Simulation summary

## hydroxylated α-Al2O3(1-102) surface with 4.1 terminal and 4.1 bridging OH groups per nm², surface Al atom (bonded to 5 O, and to N of the adsorbate; 1.6 Å below the adsorbate-free surface's top heavy atom) beside intact adsorbed pyridine, surface coverage 0.82 nm⁻²
r2SCAN ΔSCF on r2SCAN+rVV10 geometries results
Al 2p3/2 relative binding energy (substrate line set to zero): 0.11 eV
initial-state component of the Al 2p3/2 binding energy shift with respect to the substrate line: 0.07 eV
final-state component of the Al 2p3/2 CLS (referenced to the substrate line): 0.04 eV